{"formula": "Hg3S2Se(11-20)", "sg": "P3m1", "case": "t_film = 4.2 Å", "xc": "PET-OMat-S+D3(BJ) (machine-learned potential)", "surface energy [J/m2]": 0.28}
{"formula": "intermetallic SrCa2Au3(101)", "sg": "P4/mmm", "case": "t_film = 6.9 Å", "xc": "MACE-MPA-0 (machine-learned potential)", "surface energy [J/m2]": 0.61}
{"formula": "Y5TeSe5(010)", "sg": "C2/m", "case": "t_film = 8.6 Å", "xc": "TM", "remark": "doubtful: it includes the strain energy of another functional's geometry", "surface energy [J/m2]": 0.53}
{"formula": "HgGa4P4Se(11-20)", "sg": "R3m", "case": "t_film = 5.8 Å", "xc": "HSE", "surface energy [J/m2]": 0.68}